Calculated properties

## rhombohedral perovskite lanthanum aluminate, vanadium at the aluminum position, net spin 0 μB at charge +2 and 1 μB at charge +1
r2SCAN results
remark: such barriers missed their lab check, and real ones can be far lower
Marcus activation energy for electron capture by the defect in charge state +2: 1.43 eV
classical h⁺ capture barrier (CCD curve crossing, q_initial = +1): 0.11 eV
nonradiative hole capture barrier in the Marcus approximation, charge state +1 before capture: 0.10 eV